Formula  Space group  Case  Theory  Remark  Density of states within about 0.2 eV of the Fermi level [states/eV per atom]
(010)-oriented Ag1 Cu1 Ni1 Sn1 surface  P2$_{1}$/m  6.5 Å slab  GGA-PBEsol  doubtful  0.477